Calculated properties

We ran PBE+D3(BJ) on an ultrathin sheet of CdI2-type tin diselenide (layer count 2) and found that its ionization potential is 5.93 eV. We ran PBE on Al5GaSb6(010) surface in Cm (6.6-Å-thick slab) and found that its ionization potential is 4.82 eV.